Compound & Symmetry & System & Method & Formation energy of a 5 nm particle, from slabs that a learned potential relaxed and DFT didn't [eV per atom] \\
\hline
tetragonal CdEr$_{2}$Os & P4/mmm, No. 123 & - & r2SCAN+rVV10, with faces that a learned potential relaxed and DFT didn't & -0.164 \\
tetragonal Ge$_{2}$NbZr$_{2}$ & P4/mbm, No. 127 & - & r2SCAN+rVV10, with faces that a learned potential relaxed and DFT didn't & -0.539 \\
orthorhombic In$_{4}$NiSr & Cmcm, No. 63 & - & r2SCAN+rVV10, with faces that a learned potential relaxed and DFT didn't & -0.231 \\
inverse trirutile Cr2WO6 & P42/mnm & face: (0 0 1) & r2SCAN, with faces that a learned potential relaxed and DFT didn't & -2.259 \\
tetragonal N$_{2}$NbZr & P4/mmm, No. 123 & face: (0 0 1) & r2SCAN, with faces that a learned potential relaxed and DFT didn't & -1.320 \\
hexagonal CHf$_{2}$Pb & P6$_{3}$/mmc, No. 194 & - & r2SCAN, with faces that a learned potential relaxed and DFT didn't & -0.451 \\
RhCu7 & Fm-3m & face: (1 0 0) & r2SCAN, with faces that a learned potential relaxed and DFT didn't & 0.187 \\
hexagonal BaIn$_{9}$Ni$_{2}$ & P6/mmm, No. 191 & face: (0 0 1) & r2SCAN+rVV10, with faces that a learned potential relaxed and DFT didn't & -0.147 \\
tetragonal Fe$_{4}$P$_{2}$Y & P4$_{2}$/mnm, No. 136 & - & r2SCAN, with faces that a learned potential relaxed and DFT didn't & -0.418 \\
rhombohedral B$_{2}$CLa & R-3m, No. 166 & - & r2SCAN, with faces that a learned potential relaxed and DFT didn't & -0.369 \\
La4N3 & R-3m & - & r2SCAN+D4, with faces that a learned potential relaxed and DFT didn't & -1.228 \\